Simulation summary

When CaAl4O7 (space group C2/c) is calculated with a calculation of effective masses (r2SCAN on HSE06's structure, without spin-orbit coupling) (remark: or more), the largest principal effective mass of holes is 50 m_0.

We ran r2SCAN+rVV10 on BaCdPF (space group P4/nmm) (remark: or more) and found that its largest principal effective mass of holes is 50 m_0.